crystal & functional & result \\
\hline
P63mc AlN(11-20) on R-3m NaN3(01-12) & r2SCAN+rVV10 with HSE06 band edges & valence-band offset (AlN minus NaN$_3$) 1.49 eV; conduction-band offset (AlN minus NaN$_3$) 1.90 eV \\
CsAu(100) on top of MoO$_3$(100) & r2SCAN+rVV10 with HSE06 band edges & valence-band offset (CsAu minus MoO$_3$) 2.25 eV; conduction-band offset (CsAu minus MoO$_3$) 0.118 eV \\
BaSe(100) on top of Ca$_3$VN$_3$(100) & r2SCAN+rVV10 with HSE06 band edges & valence-band offset (BaSe minus Ca$_3$VN$_3$) -1.49 eV; conduction-band offset (BaSe minus Ca$_3$VN$_3$) -0.729 eV \\
Ba$_2$ZrO$_4$(001) on top of NaBr(100) & r2SCAN+rVV10 with HSE06 band edges & valence-band offset (Ba$_2$ZrO$_4$ minus NaBr) 0.112 eV; conduction-band offset (Ba$_2$ZrO$_4$ minus NaBr) -0.616 eV \\